Calculated properties

[r2SCAN meta-GGA] Cu3SeS2 (space group No. 36): ΔE_f = -0.24 eV per atom
[r2SCAN meta-GGA] La3ScAl2O9 (space group No. 165): ΔE_f = -3.67 eV per atom
[HSEsol] Cu2CdTiSe4 (space group Pmn21): ΔE_f = -0.71 eV per atom
[r2SCAN meta-GGA] Sr4La4Al6WSiO24 (space group No. 146): ΔE_f = -3.35 eV per atom
[r2SCAN meta-GGA] 4H-AlN: ΔE_f = -1.62 eV per atom [experiment: AlN (hexagonal, P63mc): formation enthalpy -318.6 kJ/mol, or -1.651 eV/atom]
[HSE06 hybrid DFT] BiCuTe2 (space group No. 156): ΔE_f = -0.22 eV per atom [experiment: BiCuTe2 (phase not stated): formation enthalpy -61.3 kJ/mol, or -0.159 eV/atom (298 K, EMF)]
[r2SCAN meta-GGA] RbBaSb (space group No. 194): ΔE_f = -1.00 eV per atom
[r2SCAN meta-GGA] In3O (space group No. 164): ΔE_f = -0.74 eV per atom